{"compound": "LiIn", "space_group": "Pm-3m, cubic", "method": "revPBE+D3(BJ)", "bulk modulus K [GPa]": 39, "experiment": "bulk modulus = 46 GPa (β-brass type, high-pressure phase, zero-pressure value from compression data)"}
{"compound": "In6N5P", "space_group": "P3m1", "method": "GFN1-xTB (tight binding)", "remark": "without LO-TO splitting", "highest phonon wavenumber at q = 0 (without LO–TO splitting) [cm-1]": 438}